DFT results

Measurements on unstrained Cu (Fm-3m) find a density of 8.9 g/cm³ (300 K). DFT-PBEsol gives Cu (+1% biaxial strain in the (001) plane) a density of 9.296 g/cm³, a mean distance to the nearest neighbour of 2.514 Å, a shortest distance from Cu to its first shell of neighbours of 2.514 Å and a longest distance from Cu to its first shell of neighbours of 2.541 Å.

DFT-PBEsol predicts that B1 C2 Hf2 Zr1 (P3m1, #156) (+1% uniaxial strain along [0001]) has a density of states within about 0.2 eV of the Fermi level of 0.234 states/eV per atom.

DFT-PBE gives Ir1 La1 O4 Rb1 (I4mm, #107) (+1% biaxial strain in the (100) plane) a lattice constant c of 12.95 Å, a density of 7.831 g/cm³, a mean distance to the nearest neighbour of 2.155 Å, a shortest distance from Rb to its first shell of neighbours of 2.607 Å, a longest distance from Rb to its first shell of neighbours of 2.939 Å and a strain normal to the (100) plane of -1.768 %.

PW91 gives Au1 Co1 Cu2 P2 (Pmn21, #31) a density of states within about 0.4 eV of the Fermi level of 0.520 states/eV per atom.